Calculated properties

formula & space group & system & theory & remark & result \\
\hline
(NH2 + H)/AlN(10-10) at full coverage (one NH2 atop each surface Al, one H atop each surface N) & - & band of the symmetric Si-C stretch of CH3 bonded to Si (mixed with the Al-N stretch of NH bonded to Al and Si; Si-N stretch of NH bonded to Al and Si; the lower in wavenumber of 2 such; one mode per cell) at the reacting site after the step N-H* + SiMe3(NMe2) → N-SiMe3* + HNMe2, 0.9 nm² cell & rev-vdW-DF2 & the product may have lower forms; less sure, as it couples to atoms that were held & vibrational frequency in the harmonic approximation 537 cm-1 \\
cluster of 4 In atoms on pristine, unpassivated wurtzite ZnO(10-10) & - & lowest form found, unreacted with the surface & r2SCAN+rVV10 & this method missed its lab check & Eb = [n E_adatom/slab − E_cluster/slab − (n − 1) E_slab]/n 0.10 eV; energy required to detach a single atom from the cluster onto the bare surface as an isolated adatom 0.35 eV; binding energy per atom relative to free atoms (positive = bound) 2.44 eV; ΔE of fission into supported clusters of size 2 and 2 0.78 eV \\
tetragonal ordered In0.5Al0.5P & P-4m2 & Pd replacing Al & r²SCAN & this charge state isn't settled & net atomic charge of Pd from Bader analysis, defect charge state +1 0.04 e; net atomic charge of Pd from Bader analysis, defect charge state 0 0.03 e; net atomic charge of Pd from Bader analysis, defect charge state -1 -0.03 e \\
amorphous Si3N4 at surface coverages of 4.3 nm⁻² for NH2 and 4.3 nm⁻² for NH & - & band of the Si-N stretch of NH2 bonded to Si (mixed with the motion of the slab's own bonds; the higher in wavenumber of 2 such; 4 modes per cell) at the reacting site before the step N-H* + SiMe3(NMe2) → N-SiMe3* + HNMe2, 1.2 nm² cell & rev-vdW-DF2 & such values missed their lab check in r2SCAN+rVV10; one small patch, and a learned potential made the glass & intensity-weighted average harmonic wavenumber 845 cm-1 \\